reaction cyclo[CH(CH(CH3)2)CH2CH2CH(CH3)CH2CH2]* → cyclo[C(CH(CH3)2)CH2CH2CH(CH3)CH2CH2]* + H* on Ru(10-11) by harmonic transition-state theory on RPBE//rev-vdW-DF2 (remark: a lower path, on which other bonds change too, may exist; the reactant is unbound in this method, so this means little) → 200 °C forward rate constant, log10(k/s⁻¹) -4.5, 300 °C forward rate constant, log10(k/s⁻¹) -1.5, 400 °C forward rate constant, log10(k/s⁻¹) 0.6
reaction Mo(CH3NCH2)(N(CH3)2)* → Mo(N(CH3)2)* + CH3NCH2* on Mo(110) by harmonic transition-state theory on RPBE//rev-vdW-DF2 → 200 °C forward rate constant, log10(k/s⁻¹) 3.1, 300 °C forward rate constant, log10(k/s⁻¹) 4.9, 400 °C forward rate constant, log10(k/s⁻¹) 6.1, common logarithm of the rate constant of the back reaction in s⁻¹ per site, at 300 °C and unit coverages 8.5